| crystal | space group | system | method | remark | result |
|---|---|---|---|---|---|
| Pca2₁ HfO2 | - | biaxial strain -3% in the (111) film plane, domain-wall-free switching through Pbcm with oxygen anions penetrating the cation planes | HSE06 on r2SCAN+rVV10 geometries | not checked against measurements | polarisation switching barrier 164.3 meV per formula unit |
| Si(100)-(2×1) slab, one OH plus one H per dimer, every OH on the same row side | - | etch step (*Si)2(*SiH)Si(OH) + HCl(g) → (*Si)(*SiH)SiCl(OH) + *SiH (HCl breaking the Si-Si back bond), lateral cell area of 1.18 nm² | HSE06-D3(BJ)//r2SCAN+rVV10 | r2SCAN+rVV10 missed its lab check on barriers; a lower path may exist | Ea from the adsorbed state 2.33 eV; transition state energy with respect to the separated reactants 1.79 eV; energy barrier for the back reaction 2.20 eV |
| indium arsenide | - | antimony dopant on an arsenic site, neutral defects at 1e20 cm⁻³ | r2SCAN + T-matrix and Boltzmann transport | this method missed its lab check; the host's gap nearly or wholly closes in this functional | LTC at 300 K with the defect modelled solely by its mass difference ΔM 21.8 W/(m·K); phonon thermal conductivity at 300 K with defect-induced force-constant changes but no mass difference 22.3 W/(m·K) |
| calcium monosilicide | Cmcm, No. 63 | calcium antisite on the silicon site | RPBE + dilute-defect thermodynamics with r2SCAN vibrations | not checked against measurements | log10 of the equilibrium defect site fraction (per lattice site) at 400 °C, on-stoichiometry -22.2; log10 of the equilibrium defect site fraction (per lattice site) at 400 °C, 0.2 at.% Ca excess -9.6; log10 of the equilibrium defect site fraction (per lattice site) at 400 °C, 0.2 at.% Si excess -32.5 |
| W(110) slab, initially bare, with Cl surface coverage of 7.1 atoms per square nanometre | - | reaction Cl(g) → Cl(surface), lateral cell area of 0.85 nm² | r2SCAN+rVV10 | this method missed its lab check | mean energy of reaction for building up this coverage from zero -4.24 eV |
| magnesium-containing [1-10] symmetric tilt boundary Σ11(332) in bcc molybdenum | - | Mo-site substitution, solute areal density 4.3 nm⁻² | PBEsol + Landauer transport | the same calculation in r2SCAN missed its lab check on pure metals' clean boundaries; the solute changed the boundary's structure; may not be converged | excess specific resistance relative to the clean boundary -0.029 fΩ m²; RA 0.856 fΩ m²; electron reflection coefficient R (mean) 51.6 %; ballistic Landauer conductance per unit area 0.6029 ×10¹⁵ S/m² |
| AsH3 on bare tetragonal rutile SnO2(110) | - | non-dissociative adsorption, θ = 0.78 nm⁻² | r2SCAN+rVV10 | at best metastable, as a reacted form is lower in r2SCAN+rVV10 | net atoms-in-molecules (Bader) charge on the adsorbate 0.26 e; ΔE_vac on adsorption -0.83 eV |
| bixbyite indium(III) oxide | - | phosphorus dopant on an oxygen site, N↑ − N↓ equivalent to 1 μB at q = +4 and 0 μB at q = +3 | DD-r2SCAN | it has rearranged away from the named sites; one charge is never the lowest (negative U); one vibration describes it poorly; such values missed their lab check | Huang–Rhys factor in charge state +4, starting from the geometry of charge state +3 50; ħω_eff, charge state q = +4, along the +4/+3 configuration coordinate 20 meV; Huang–Rhys factor in charge state +3, starting from the geometry of charge state +4 47; ħω_eff, charge state q = +3, along the +4/+3 configuration coordinate 15 meV; spectral width of the emission at T = 0 K (e⁻ capture, initial q = +4) 0.31 eV |
| RuCp2 adsorbed on bare wurtzite ZnO(10-10) | - | non-dissociative adsorption, θ = 0.75 nm⁻² | r2SCAN+rVV10 | - | slab deformation energy 0.52 eV; adsorbate deformation energy 0.25 eV; E_int between the deformed adsorbate and surface -1.87 eV; non-local dispersion part of the adsorption energy -0.57 eV |
| monoclinic (P21/c) Hf0.5Zr0.5O2 with Gd on 12.5% of the cation sites and compensating vacancies on 3.12% of the O sites | - | clamped to the polar phase's (001) plane at -2% biaxial strain, in its own lowest orientation, one quasi-random Hf14Zr14Gd4O62 cell | r2SCAN+rVV10 | - | mean Born effective charge on Gd atoms 4.01 e; mean Born effective charge on Hf atoms 5.14 e; mean Born effective charge on Zr atoms 5.20 e; mean Born effective charge on O atoms -2.59 e |
| F at the coincidence boundary between Mo (110) and TiN (001) | - | solute coverage 1 atom per 0.84 nm², 12:10 coincidence cell, 26.2° rotation, TiN strained -1.9% and -4.1% | RPBE | not checked against measurements; an idealized interface, with no sites tried inside the TiN | minimum segregation energy over all sites, relative to a substitutional site in bulk Mo (negative if bound) -2.97 eV |
| diffusion of the Ni self-interstitial along the Σ5 (310)[001] symmetric tilt grain boundary in fluorite NiSi2 | - | - | r2SCAN meta-GGA | not checked against measurements; the defect's lowest form includes an antisite, and might come apart | migration barrier Em, [1-30] direction 1.58 eV |